Simulation summary

Compound & System & Functional & Remark & Ratio of forward rate constants for H and D, k$_f$(H)/k$_f$(D), at 125 °C & Ratio of forward rate constants for H and D, k$_f$(H)/k$_f$(D), at 400 °C & Hydrogen-to-deuterium isotope effect on the backward reaction rate at 125 °C & Hydrogen-to-deuterium isotope effect on the backward reaction rate at 400 °C \\
\hline
Si dangling bond with two Si and one O back-bonds near the SiO$_2$/Si(001) interface (model 3) & 0.7 Å into the Si from interface 2, total charge +1, reaction: Si-H + H in a bond of the channel → bare Si + H2 & r2SCAN + harmonic transition-state theory & one path at one site in one model; the H2 is bound to the site; only H's modes are counted; no tunnelling; the same calculation in HSE06 missed its lab check & 3.4 & 2.1 & 4.1 & 2.6 \\